First-principles data

Si–Si bond cleavage in the silicon cluster model SiH2F-SiH3 by OH⁻ in the presence of N(CH3)4⁺ in aqueous solution, 3 extra explicit H2O, [preassociated etchant] = 1 M, associative mechanism | LC-ωPBE-D3(BJ)/SMD//B3LYP-D4 (remark: this method missed its lab check) | Gibbs free energy of the reactant complex relative to the separated reactants at 25 °C 28.6 kJ mol⁻¹ | Gibbs energy of the addition intermediate at 25 °C measured from the isolated reactants -21.8 kJ mol⁻¹ | G(TS2) − G(separated reactants) for Si–Si cleavage with H transfer at 25 °C 19.2 kJ mol⁻¹ | G(product complex) − G(separated reactants) at 25 °C -113.3 kJ mol⁻¹
surface-hydroxylated (0001) α-Al2O3 (areal density of bridging OH = 15.3 nm⁻²), Al atom (in C4H10AlO4; bonded to O and C, and to 3 O of the surface) of the adsorbed product of the step O-AlMe(OiPr)* + O3 → O-AlMe(OCMe2-OOOH)* (earlier: AlMe2(OiPr) monomer binds at O-H and loses Me as CH4), θ = 0.73 nm⁻² | PBEsol ΔSCF on r2SCAN+rVV10 geometries (remark: not checked against measurements; the product may have lower forms) | Al 2p3/2 CLS (ref. Al bonded to O and 2 C in gas-phase DMAI) -1.90 eV
Al/Al(111), single adatom at a B-type step with alternating Al and Mg edge atoms | transition-state theory on r2SCAN+rVV10 (remark: this method missed its lab check on barriers; the added element's arrangement is assumed) | per-path rate constant for adatom hopping on the terrace at 25 °C 9.9e+10 s⁻¹
amorphous InGaZnO_x (In/Ga/Zn molar ratio 10/1/1), O atom (bonded to 3 In; 2.85 Å from the defect) at an O vacancy with one H 2.1 Å away (charge -1; as H on metal; the missing O was bonded to 3 In and 1 Zn; the metals nearest to the vacant site are In at 1.6 Å, In at 1.8 Å, Zn at 2.4 Å, In at 2.8 Å and In at 3.5 Å) | r2SCAN (remark: such values missed their lab check; a learned potential made the glass; it may ionize in a larger cell; metals trap two of the electrons, and in HSE06 such forms are almost never as stable as charge +1) | C_Q (e²qQ/h) of ¹⁷O 2.77 MHz | electric-field-gradient (EFG) asymmetry η 0.16